C-type yttrium oxide, carbon at an interstitial site | r²SCAN (remark: the spin is unsure; a lower state may be missing) | number of singly occupied orbitals in the +4 charge state 0.0 | number of singly occupied orbitals in the +3 charge state 1 | number of singly occupied orbitals in the +2 charge state 0.0 | number of singly occupied orbitals in the +1 charge state 1 | number of singly occupied orbitals in the 0 charge state 2 | number of singly occupied orbitals in the -1 charge state 1
rhombohedral YOF (space group R-3m), Mo on Y's site | r²SCAN (remark: the spin is unsure) | number of singly occupied orbitals in the -3 charge state 2 | local magnetic moment on the Mo atom in charge state +2, within its PAW sphere 0.83 μB | local magnetic moment on the Mo atom in charge state +1, within its PAW sphere 1.70 μB | local magnetic moment on the Mo atom in charge state 0, within its PAW sphere 2.54 μB | local magnetic moment on the Mo atom in charge state -1, within its PAW sphere 3.17 μB | local magnetic moment on the Mo atom in charge state -2, within its PAW sphere 2.54 μB
zirconia (ZrO<sub>2</sub>) (space group #29), titanium at an interstitial site | r²SCAN (remark: the spin is unsure; a lower state may be missing) | number of singly occupied orbitals in the +4 charge state 0.0 | number of singly occupied orbitals in the +3 charge state 1 | number of singly occupied orbitals in the +2 charge state 2 | number of singly occupied orbitals in the +1 charge state 1 | number of singly occupied orbitals in the 0 charge state 0.0 | local magnetic moment on the Ti atom in charge state +3, within its PAW sphere 0.63 μB
InAl7N8 (space group Cm), P on N's site, an ordered alloy, on the 2a site with 4 Al neighbours at a mean 1.94 Å | r²SCAN | number of singly occupied orbitals in the +6 charge state 0.0 | number of singly occupied orbitals in the +4 charge state 0.0 | number of singly occupied orbitals in the +3 charge state 1 | number of singly occupied orbitals in the +2 charge state 0.0 | number of singly occupied orbitals in the +1 charge state 1 | number of singly occupied orbitals in the 0 charge state 0.0
c-boron nitride, phosphorus substitutional on nitrogen | r²SCAN | number of singly occupied orbitals in the +1 charge state 1 | number of singly occupied orbitals in the 0 charge state 0.0 | local magnetic moment on the P atom in charge state +1, within its PAW sphere 0.16 μB
ScAl<sub>7</sub>N<sub>8</sub> (space group #8), cobalt at an interstitial site, ordered phase of the alloy | r²SCAN (remark: a lower state may be missing) | number of singly occupied orbitals in the +3 charge state 0.0 | number of singly occupied orbitals in the +2 charge state 1 | number of singly occupied orbitals in the +1 charge state 2 | number of singly occupied orbitals in the 0 charge state 1 | number of singly occupied orbitals in the -1 charge state 0.0 | local magnetic moment on the Co atom in charge state +2, within its PAW sphere 0.88 μB
alpha-germanium telluride, iron substitutional on germanium | r2SCAN+rVV10 | number of singly occupied orbitals in the 0 charge state 4 | number of singly occupied orbitals in the -1 charge state 3 | local magnetic moment on the Fe atom in charge state 0, within its PAW sphere 3.35 μB | local magnetic moment on the Fe atom in charge state -1, within its PAW sphere 2.94 μB
rutile GeO2 (space group P42/mnm), interstitial Ru | r²SCAN (remark: the spin is unsure; a lower state may be missing) | number of singly occupied orbitals in the +4 charge state 2 | number of singly occupied orbitals in the +3 charge state 1 | number of singly occupied orbitals in the +2 charge state 0.0 | number of singly occupied orbitals in the +1 charge state 1 | local magnetic moment on the Ru atom in charge state +4, within its PAW sphere 1.47 μB | local magnetic moment on the Ru atom in charge state +3, within its PAW sphere 0.81 μB
2H-MoTe2 (space group P63/mmc), B on Te's site | r2SCAN+rVV10 | number of singly occupied orbitals in the 0 charge state 1 | number of singly occupied orbitals in the -1 charge state 0.0 | local magnetic moment on the B atom in charge state 0, within its PAW sphere 0.02 μB
GeSi<sub>3</sub> (space group #115), tantalum at an interstitial site, ordered phase of the alloy | r²SCAN (remark: the spin is unsure; a lower state may be missing) | number of singly occupied orbitals in the 0 charge state 1 | local magnetic moment on the Ta atom in charge state 0, within its PAW sphere 0.28 μB
zinc-blende AlP (space group F-43m), Cr on Al's site | r²SCAN | number of singly occupied orbitals in the +1 charge state 2 | number of singly occupied orbitals in the 0 charge state 3 | number of singly occupied orbitals in the -1 charge state 4 | local magnetic moment on the Cr atom in charge state +1, within its PAW sphere 2.31 μB | local magnetic moment on the Cr atom in charge state 0, within its PAW sphere 2.78 μB | local magnetic moment on the Cr atom in charge state -1, within its PAW sphere 3.17 μB
indium gallium zinc oxide (ZnInGaO<sub>4</sub>) (space group #160), iridium substitutional on gallium | r²SCAN (remark: the spin is unsure) | number of singly occupied orbitals in the +3 charge state 3 | number of singly occupied orbitals in the +2 charge state 4 | number of singly occupied orbitals in the +1 charge state 3 | number of singly occupied orbitals in the 0 charge state 2 | number of singly occupied orbitals in the -1 charge state 1 | local magnetic moment on the Ir atom in charge state +3, within its PAW sphere 1.39 μB
HZO (HfZrO<sub>4</sub>) (space group #4), cerium substitutional on zirconium, ordered phase of the alloy | r²SCAN | number of singly occupied orbitals in the 0 charge state 0.0 | number of singly occupied orbitals in the -1 charge state 1 | local magnetic moment on the Ce atom in charge state -1, within its PAW sphere 0.92 μB
alpha-arsenic telluride (space group #12), silicon substitutional on arsenic, 4i Wyckoff site, 6 Te neighbours, mean distance 2.87 Å | r2SCAN+rVV10 | number of singly occupied orbitals in the +1 charge state 0.0 | number of singly occupied orbitals in the 0 charge state 1 | number of singly occupied orbitals in the -1 charge state 0.0 | local magnetic moment on the Si atom in charge state 0, within its PAW sphere 0.10 μB
FeSi-type ruthenium monosilicide (space group #198), fluorine at an interstitial site | r²SCAN (remark: the spin is unsure; a lower state may be missing) | number of singly occupied orbitals in the +1 charge state 0.0 | number of singly occupied orbitals in the 0 charge state 1 | local magnetic moment on the F atom in charge state 0, within its PAW sphere 0.00 μB
2H-molybdenum disulfide (space group #194), tin substitutional on molybdenum | r2SCAN+rVV10 (remark: the spin is unsure) | number of singly occupied orbitals in the -1 charge state 1 | number of singly occupied orbitals in the -2 charge state 0.0 | local magnetic moment on the Sn atom in charge state -1, within its PAW sphere 0.01 μB
4H-silicon carbide (space group #186), gold substitutional on carbon, Wyckoff 2b site, 4-fold coordinated by Si, mean neighbour distance 1.88 Å | r²SCAN (remark: the spin is unsure) | number of singly occupied orbitals in the +3 charge state 0.0 | number of singly occupied orbitals in the +2 charge state 1 | number of singly occupied orbitals in the 0 charge state 1 | local magnetic moment on the Au atom in charge state +2, within its PAW sphere 0.14 μB | local magnetic moment on the Au atom in charge state 0, within its PAW sphere 0.17 μB
ferroelectric lithium tantalate, copper substitutional on lithium | r²SCAN (remark: the spin is unsure) | number of singly occupied orbitals in the +4 charge state 0.0 | number of singly occupied orbitals in the +3 charge state 1 | number of singly occupied orbitals in the +2 charge state 2 | number of singly occupied orbitals in the +1 charge state 1 | number of singly occupied orbitals in the 0 charge state 0.0 | local magnetic moment on the Cu atom in charge state +3, within its PAW sphere 0.46 μB
HfO2 (space group P42/nmc), interstitial Fe | r²SCAN (remark: a lower state may be missing) | number of singly occupied orbitals in the +6 charge state 2 | number of singly occupied orbitals in the +4 charge state 2 | number of singly occupied orbitals in the +3 charge state 1 | number of singly occupied orbitals in the +2 charge state 0.0 | number of singly occupied orbitals in the +1 charge state 3 | number of singly occupied orbitals in the 0 charge state 2
bromellite (beryllium oxide), silicon substitutional on beryllium | r²SCAN | number of singly occupied orbitals in the +2 charge state 0.0 | number of singly occupied orbitals in the 0 charge state 0.0 | number of singly occupied orbitals in the -2 charge state 0.0 | number of singly occupied orbitals in the -3 charge state 1 | number of singly occupied orbitals in the -4 charge state 0.0 | local magnetic moment on the Si atom in charge state -3, within its PAW sphere 0.27 μB
zinc-blende GeSi (space group F-43m), Cr on Si's site | r²SCAN | number of singly occupied orbitals in the 0 charge state 2 | number of singly occupied orbitals in the -1 charge state 3 | local magnetic moment on the Cr atom in charge state 0, within its PAW sphere 2.73 μB | local magnetic moment on the Cr atom in charge state -1, within its PAW sphere 2.95 μB
gallium nitride (GaN), gold at an interstitial site | r²SCAN (remark: a lower state may be missing; the spin is unsure) | number of singly occupied orbitals in the +1 charge state 0.0 | number of singly occupied orbitals in the 0 charge state 1 | local magnetic moment on the Au atom in charge state 0, within its PAW sphere 0.00 μB
zinc-blende GaP (space group F-43m), Ru on Ga's site | r²SCAN (remark: the spin is unsure) | number of singly occupied orbitals in the +1 charge state 0.0 | number of singly occupied orbitals in the 0 charge state 1 | number of singly occupied orbitals in the -1 charge state 0.0 | number of singly occupied orbitals in the -2 charge state 1 | local magnetic moment on the Ru atom in charge state 0, within its PAW sphere 0.50 μB | local magnetic moment on the Ru atom in charge state -2, within its PAW sphere 0.49 μB
Al<sub>7</sub>BN<sub>8</sub> (space group #8), indium substitutional on aluminum, alloy with ordered site occupancy, 4b crystallographic site with 4 adjacent nitrogen atoms, 1.90 Å away on average | r²SCAN | number of singly occupied orbitals in the +2 charge state 0.0 | number of singly occupied orbitals in the 0 charge state 0.0 | number of singly occupied orbitals in the -1 charge state 1 | number of singly occupied orbitals in the -2 charge state 0.0 | local magnetic moment on the In atom in charge state -1, within its PAW sphere 0.07 μB
tetragonal lead titanate, chromium at an interstitial site | r²SCAN (remark: a lower state may be missing) | number of singly occupied orbitals in the +5 charge state 1 | number of singly occupied orbitals in the +4 charge state 2 | number of singly occupied orbitals in the +3 charge state 3 | number of singly occupied orbitals in the +2 charge state 4 | number of singly occupied orbitals in the 0 charge state 2 | local magnetic moment on the Cr atom in charge state +5, within its PAW sphere 1.24 μB
2H-molybdenum diselenide (space group #194), boron substitutional on molybdenum | r2SCAN+rVV10 (remark: the spin is unsure) | number of singly occupied orbitals in the +1 charge state 0.0 | number of singly occupied orbitals in the -2 charge state 1 | local magnetic moment on the B atom in charge state -2, within its PAW sphere 0.00 μB
In<sub>3</sub>AlAs<sub>4</sub> (space group #215), cobalt at an interstitial site, ordered phase of the alloy | r2SCAN+rVV10 (remark: a lower state may be missing) | number of singly occupied orbitals in the +2 charge state 3 | number of singly occupied orbitals in the +1 charge state 2 | local magnetic moment on the Co atom in charge state +2, within its PAW sphere 2.25 μB | local magnetic moment on the Co atom in charge state +1, within its PAW sphere 1.84 μB
zinc selenide (ZnSe), phosphorus substitutional on selenium | r²SCAN | number of singly occupied orbitals in the 0 charge state 1 | number of singly occupied orbitals in the -1 charge state 0.0
magnesium aluminate spinel (space group #227), chlorine at an interstitial site | r²SCAN (remark: the spin is unsure; a lower state may be missing; the guest may have taken a host atom's site) | number of singly occupied orbitals in the 0 charge state 1 | number of singly occupied orbitals in the -1 charge state 0.0 | local magnetic moment on the Cl atom in charge state 0, within its PAW sphere 0.00 μB
C-type dysprosium oxide, boron at an interstitial site | r²SCAN (remark: the spin is unsure; a lower state may be missing) | number of singly occupied orbitals in the +3 charge state 0.0 | number of singly occupied orbitals in the +2 charge state 1 | number of singly occupied orbitals in the +1 charge state 0.0 | number of singly occupied orbitals in the 0 charge state 1 | number of singly occupied orbitals in the -1 charge state 0.0
zinc-blende cadmium sulfide, oxygen at an interstitial site | r²SCAN (remark: the spin is unsure; a lower state may be missing) | number of singly occupied orbitals in the +1 charge state 1 | number of singly occupied orbitals in the 0 charge state 0.0 | number of singly occupied orbitals in the -2 charge state 0.0 | local magnetic moment on the O atom in charge state +1, within its PAW sphere 0.25 μB
anatase (titanium dioxide), ruthenium at an interstitial site | r²SCAN (remark: the spin is unsure; a lower state may be missing; the guest may have taken a host atom's site) | number of singly occupied orbitals in the +5 charge state 3 | number of singly occupied orbitals in the +4 charge state 2 | local magnetic moment on the Ru atom in charge state +5, within its PAW sphere 2.02 μB | local magnetic moment on the Ru atom in charge state +4, within its PAW sphere 1.46 μB